Calculated properties

PET-OMAD-S (machine-learned potential) gives NiCaBaSbO₆ (F4̄3m) a highest Γ-point phonon frequency of the simulation cell of 650.7 1/cm.